β-Si3N4(0001) with surface densities of 6.0 nm⁻² for NH2 and 6.0 nm⁻² for NH, band of the N-H stretch of hydrogen-bonded NH2 bonded to two Si (the lower in wavenumber of 2 such; one mode per cell) at the reacting site after the step N-H* + MoF6 → N-MoF5* + HF, 1.5 nm² cell; rev-vdW-DF2 (remark: not checked against measurements; the product may have lower forms); infrared intensity per cell for polarization perpendicular to the surface 3.9 km/mol
hydroxylated α-Al2O3(0001) surface with 15.3 bridging OH groups per nm², band of the bend of OH bonded to two Al (the 3rd highest in wavenumber of 3 such; one mode per cell) at the reacting site after the step O-H* + SiMe3(NMe2) → O-SiMe3* + HNMe2, 1.4 nm² cell; PBEsol (remark: not checked against measurements; the product may have lower forms; less sure, as it couples to atoms that were held); infrared intensity per cell for polarization perpendicular to the surface 20 km/mol
α-cristobalite SiO2(101) with 4.9 single silanols per nm², band of the antisymmetric deformation of SiH3 bonded to O (2 modes per cell) at the reacting site before the step O-SiH3* + H2O → O-SiH2(OH)* + H2 (earlier: SiH3(NiPr2) binds at O-H and loses NiPr2 as HNiPr2), 1.6 nm² cell; PBEsol (remark: not checked against measurements); infrared intensity per cell for polarization perpendicular to the surface 67 km/mol
otherwise hydrogen-terminated Si(110) surface, band of the scissor of SiH2 bonded to Cl and Si (one mode per cell) at the reacting site after the step SiH2Cl2(g) → SiH2Cl* + Cl* (at two bonded surface atoms (bare Si and bare Si)), 1.3 nm² cell; rev-vdW-DF2 (remark: not checked against measurements; the product may have lower forms); infrared intensity per cell for polarization perpendicular to the surface 1.5 km/mol
hydroxylated (-111) surface of monoclinic HfO2 with 2.3 terminal OH/nm² and 2.3 bridging OH/nm², band of the antisymmetric Hf-O stretch of O bonded to two Hf (mixed with the antisymmetric Hf-O stretch of O bonded to three Hf; one mode per cell) at the reacting site after the step O-H* + O-HfCl3* → (O)2HfCl2* + HCl (earlier: HfCl4 binds at O-H and loses Cl as HCl), 1.3 nm² cell; PBEsol (remark: not checked against measurements; the product may have lower forms); infrared intensity per cell for polarization perpendicular to the surface 160 km/mol
a-Si2N2O surface model with a mixed termination of NH2 at 1.7/nm², OH at 3.4/nm² and NH at 3.4/nm², band of the O-H stretch of hydrogen-bonded OH bonded to Si (mixed with the N-H stretch of hydrogen-bonded NH bonded to two Si; the lower in wavenumber of 2 such; one mode per cell), 1.2 nm² cell; r2SCAN+rVV10 (remark: not checked against measurements; one small patch, and a learned potential made the glass); infrared intensity per cell for polarization perpendicular to the surface 18 km/mol
hydrogen-terminated germanium (100)-(2×1) with one hydrogen atom at each end of every dimer, band of the umbrella of CH3 bonded to Si (3 modes per cell) at the reacting site after the step Ge-H* + SiMe3(NMe2) → Ge-SiMe3* + HNMe2, 1.3 nm² cell; PBEsol (remark: not checked against measurements; the product may have lower forms; rough, from few k-points); IR intensity per cell summed over both in-plane directions 52 km/mol
H-saturated Si0.5Ge0.5(100)-(2×1) with one H per dimerized surface atom, band of the symmetric C-H stretch of CH3 bonded to Si (3 modes per cell) at the reacting site after the step Si-H* + SiMe3(NMe2) → Si-SiMe3* + HNMe2, 1.2 nm² cell; PBEsol (remark: not checked against measurements; one random arrangement of the alloy; the product may have lower forms; rough, from few k-points); IR intensity per cell summed over both in-plane directions 6.6 km/mol
AlN(10-10), with one NH2 on each top Al and one H on each top N, band of the bend of NH bonded to three Al (the lower in wavenumber of 2 such; 2 modes per cell) at the reacting site before the step N-H* + SiMe3(NMe2) → N-SiMe3* + HNMe2, 0.9 nm² cell; rev-vdW-DF2 (remark: not checked against measurements); infrared intensity per cell for polarization perpendicular to the surface 0.0 km/mol
GaN(0001) with a full mixed monolayer on the first-layer Ga atoms (75% NH2, 25% NH3), band of the torsion of NH2 bonded to Ga (the highest in wavenumber of 4 such; one mode per cell), 1.0 nm² cell; PBEsol (remark: not checked against measurements; the slab has an unscreened polarization field; rough, from few k-points); IR intensity per cell summed over both in-plane directions 0.0 km/mol